InGaZnO4 (space group R3m), -2% biaxial strain in the (0001) plane by SevenNet-0 (machine-learned potential) -> strain energy Es 7.808 meV/atom, average in-plane normal stress (+ tensile, − compressive) -5.308 GPa
beta1-Cu3Al, +2% [001] uniaxial strain, lateral dimensions fixed by PET-OMAD-S (machine-learned potential) -> strain energy Es 1.931 meV/atom, uniaxial stress σ (positive in tension) 2.522 GPa
ordered As2Se1.5Te1.5 (space group Cm), under biaxial strain of -2% in the (100) plane by rVV10 -> strain energy Es 6.015 meV/atom, average in-plane normal stress (+ tensile, − compressive) -1.848 GPa
zirconium disulphide (ZrS2) (space group P63mc), -4.5% biaxial (0001) strain at constant perpendicular cell length by LDA -> strain energy Es 53.55 meV/atom, average in-plane normal stress (+ tensile, − compressive) -9.887 GPa
TaRhCo (space group P63/mmc), +3% biaxial (0001) strain at constant perpendicular cell length by MACE-MPA-0 (machine-learned potential) -> strain energy Es 46.92 meV/atom, average in-plane normal stress (+ tensile, − compressive) 16.31 GPa
PbCd3Se3Te (space group Pmm2), under biaxial strain of -1.5% in the (010) plane by optPBE-vdW -> strain energy Es 2.087 meV/atom, average in-plane normal stress (+ tensile, − compressive) -0.582 GPa
SrIrZn2 (space group R3m), under biaxial strain of -1.5% in the (0001) plane by SevenNet-l3i5 (machine-learned potential) -> strain energy Es 6.314 meV/atom, average in-plane normal stress (+ tensile, − compressive) -2.987 GPa
ordered ZnGePSb0.5As0.5 (space group P1), under biaxial strain of +1.6% in the (001) plane by r2SCAN -> strain energy Es 3.983 meV/atom, average in-plane normal stress (+ tensile, − compressive) 1.732 GPa
TiGeSi2O8 (space group Immm), +1.6% biaxial (001) strain at constant perpendicular cell length by r2SCAN+D3(BJ) -> strain energy Es 11.33 meV/atom, average in-plane normal stress (+ tensile, − compressive) 12.47 GPa
TiMo3S2Se6 (space group P3m1), under biaxial strain of -3% in the (0001) plane by GFN1-xTB (tight binding) (remark: doubtful: it relaxed to a cell whose proportions differ from the given one's by over 8%) -> strain energy Es 17.25 meV/atom, average in-plane normal stress (+ tensile, − compressive) -5.014 GPa
In3GaAlSb5 (space group R3m), +3% shear strain between [0001] and [1-100] by PET-OMAD-S (machine-learned potential) -> strain energy Es 1.730 meV/atom, shear stress τ 0.568 GPa
bismuth oxyselenide (Bi2O2Se) (space group I4/mmm), +1% [100] uniaxial strain, lateral dimensions fixed by r2SCAN -> strain energy Es 0.990 meV/atom, uniaxial stress σ (positive in tension) 1.664 GPa
zinc monosulfide (ZnS) (space group P63mc), under biaxial strain of +3% in the (0001) plane by r2SCAN+D3(BJ) -> strain energy Es 17.08 meV/atom, average in-plane normal stress (+ tensile, − compressive) 4.554 GPa
In2Al2NP3 (space group Pmm2), +3% [010] uniaxial strain, lateral dimensions fixed by r2SCAN -> strain energy Es 9.411 meV/atom, uniaxial stress σ (positive in tension) 4.883 GPa
GaBP2 (space group P-4m2), +1.6% [100] uniaxial strain, lateral dimensions fixed by PBEsol -> strain energy Es 2.626 meV/atom, uniaxial stress σ (positive in tension) 3.594 GPa
chalcopyrite beryllium silicon nitride, under biaxial strain of -1.5% in the (100) plane by PBEsol -> strain energy Es 5.223 meV/atom, average in-plane normal stress (+ tensile, − compressive) -6.566 GPa
MgZnS2 (space group R3m), -3% biaxial strain in the (0001) plane by PET-OMat-S (machine-learned potential) -> strain energy Es 14.95 meV/atom, average in-plane normal stress (+ tensile, − compressive) -3.838 GPa
AlGaNP (space group P1), +0.75% uniaxial strain parallel to [100] by r2SCAN -> strain energy Es 0.384 meV/atom, uniaxial stress σ (positive in tension) 1.187 GPa
BiSbSeTe2 (space group P2/m), +0.75% uniaxial strain along [010] by LDA -> strain energy Es 0.294 meV/atom, uniaxial stress σ (positive in tension) 0.428 GPa
ordered TlCd0.5Zn0.5F3 (space group P4/mmm), under biaxial strain of -1.2% in the (001) plane by SevenNet-0 (machine-learned potential) -> strain energy Es 1.640 meV/atom, average in-plane normal stress (+ tensile, − compressive) -1.355 GPa
In2AlNAs2 (space group I-4m2), under biaxial strain of +0.5% in the (001) plane by r2SCAN -> strain energy Es 0.352 meV/atom, average in-plane normal stress (+ tensile, − compressive) 0.555 GPa
carbon (C) (space group Fd-3m), -1.2% uniaxial strain parallel to [111] by MS0 -> strain energy Es 3.455 meV/atom, uniaxial stress σ (positive in tension) -15.83 GPa
ordered HgGe0.5Si0.5As2 (space group I-4), +2% [001] uniaxial strain, lateral dimensions fixed by SOGGA -> strain energy Es 2.471 meV/atom, uniaxial stress σ (positive in tension) 1.699 GPa
BaAsF (space group Cmcm), under biaxial strain of -2% in the (001) plane by PBEsol -> strain energy Es 6.298 meV/atom, average in-plane normal stress (+ tensile, − compressive) -2.258 GPa